Calculated properties

Calculations on the reaction B-N + H2S → B-SH + H-N of one molecule with one B-N bond in sp²-bonded a-BN (FS of the reaction at a single 1.41 Å bond chosen for low E_TS, 3 N around the attacked B and 3 B around the leaving N, its other bonds at 112° and 123° to this one) with r2SCAN+rVV10 (remark: the glass is a bond-switching model; other bonds change too; the attacked bond doesn't fully break) yield a QTAIM charge of the attacked B center of 2.12 e, a q_Bader(leaving N) of -1.95 e, a Bader charge of the molecule-derived S of -0.51 e and a net Bader charge on the transferring H of 0.41 e.